DFT results

| Compound | Symmetry | System | Functional | Remark | Result |
|---|---|---|---|---|---|
| AcBe2F7 | Cm, #8 | - | HSE | - | calculated least direct gap 9.70 eV |
| BiFeS2Cl | Pnma, #62 | - | r²SCAN | - | calculated band gap 0.85 eV |
| AgMnF6 | P-1, #2 | - | GGA-PBE | - | largest atomic moment 2.20 μB; magnetisation 0.21 T; lead of parallel spins over the best other order 90 meV per magnetic atom |
| ThSn2O4 | I4/mmm, #139 | - | r²SCAN | - | net moment 0.00 μB/atom |
| Mg2Nb2C | P-3m1, #164 | - | r²SCAN | - | density 4.75 g/cm³; energy above competing phases 53 meV/atom; cohesive energy 5.07 eV/atom; states at Fermi level 0.36 per eV per atom |
| TaVN2 | P63/mmc, #194 | - | r²SCAN | - | density 10.88 g/cm³; energy above competing phases 85 meV/atom; cohesive energy 6.82 eV/atom; states at Fermi level 0.29 per eV per atom |
| Sm2CoGa3 | Pmm2, #25 | - | GGA-PBEsol | - | energy to lift an f electron into the empty bands, in the Hubbard-I limit 5.1 eV |
| Re3O8 | Cmmm, #65 | - | GGA-PBE | - | net moment 0.00 μB/atom |
| Zr6CoSb2 | P-62m, #189 | - | GGA-PBE | - | shear modulus 65.2 GPa; Young's modulus 165 GPa |
| Ge2SeS | Pmn21, #31 | gap: HSE06, wavelength: 589, thickness: 500 | r²SCAN+rVV10 with independent particles and HSE06's gap, where absorption reaches 1 per μm | by direct transitions alone, 0.45 eV above the indirect gap | photon energy at which absorption reaches 1 per μm 1.95 eV |
| TiPdSi | Pnma, #62 | - | the RPA on formation and cohesion (on PBEsol's orbitals) | - | cohesive energy by the RPA 4.94 eV per atom |
| Sr3Fe2O5 | Immm, #71 | - | r²SCAN+U+rVV10 | - | density 5.25 g/cm³; energy above competing phases 13 meV/atom |